Computed values

Q: What does r2SCAN give for RuVTa₂ [P4/mmm, #123]?
A: The minimum Ta–Ru interatomic distance is 2.72 Å and the minimum Ta–V interatomic distance is 2.72 Å.

Task: estimate the r2SCAN+U result for Ac₃CeO₆ [R3̄, #148].
Answer: minimum Ce–O interatomic distance 2.39 Å and minimum Ac–O interatomic distance 2.48 Å

Q: What does r2SCAN+U give for Ca2FePdO6 [C2/m]?
A: The minimum Fe–O interatomic distance is 1.93 Å, the minimum Pd–O interatomic distance is 1.99 Å and the minimum Ca–O interatomic distance is 2.29 Å.

Q: What does r2SCAN+rVV10 give for LuYTe3 [C2]?
A: The minimum Lu–Te interatomic distance is 3.01 Å and the minimum Y–Te interatomic distance is 3.04 Å.